Computed values

compound	symmetry	functional	result
Sc3MoO7	C2221	r2SCAN+U	mean Sc Bader volume 8.7 Å³; mean Mo Bader volume 9.3 Å³; mean O Bader volume 12.9 Å³
monoclinic Ca$_3$Mg$_7$Ag$_4$	C2/m	r2SCAN meta-GGA	mean Ca Bader volume 16.1 Å³; mean Mg Bader volume 12.8 Å³; mean Ag Bader volume 48.8 Å³
triclinic Ag$_3$Au$_4$Sn$_2$	P$\bar{1}$	r2SCAN meta-GGA	mean Ag Bader volume 16.7 Å³; mean Au Bader volume 20.7 Å³; mean Sn Bader volume 18.3 Å³
monoclinic YAm$_5$N$_6$	C2/m	r2SCAN meta-GGA	mean Y Bader volume 13.4 Å³; mean Am Bader volume 17.9 Å³; mean N Bader volume 13.8 Å³
orthorhombic YSn$_3$	Amm2	r2SCAN meta-GGA	mean Y Bader volume 17.4 Å³; mean Sn Bader volume 30.2 Å³
monoclinic K$_4$Mo$_5$O$_{15}$(SeO$_3$)$_2$·2H$_2$O	C2	r2SCAN meta-GGA	mean K Bader volume 20.6 Å³; mean Mo Bader volume 9.4 Å³; mean H Bader volume 2.1 Å³; mean Se Bader volume 14.2 Å³; mean O Bader volume 16.5 Å³
tetragonal MgInSn$_6$	P4/mmm	r2SCAN meta-GGA	mean Mg Bader volume 8.3 Å³; mean In Bader volume 25.2 Å³; mean Sn Bader volume 29.5 Å³
triclinic GaPTeSe$_3$	P1	r2SCAN+rVV10	mean Ga Bader volume 15.6 Å³; mean P Bader volume 16.3 Å³; mean Te Bader volume 37.8 Å³; mean Se Bader volume 32.0 Å³